Computed values

polar Pca2_1 Hf<sub>0.5</sub>Zr<sub>0.5</sub>O<sub>2</sub>(001) slab between the Ti faces of two TiN(111) electrodes shorted together, 8 cation planes thick, ordered alloy, rock-salt TiN strained to fit the film, abrupt single-domain model, polarization counted from cubic fluorite, with 1/6 O added for each outermost cation at its top interface, polarized away from the top interface by RPBE on r2SCAN+rVV10 geometries (remark: not checked against measurements; the film became distorted at an interface; the reference film became distorted at an interface; includes any change in the interface's reconstruction) -> uncorrected oxygen incorporation energy at the stoichiometric interface with respect to O<sub>2</sub> at 0 K -4.63 eV per O added